Simulation summary

compound & symmetry & method & remark & ρ [g/cc] \\
\hline
AgIr2La2 & Immm & r2SCAN & elastically unstable & 11.2 \\
Sc3Co8Zn & R3m & r2SCAN & elastically unstable & 6.97 \\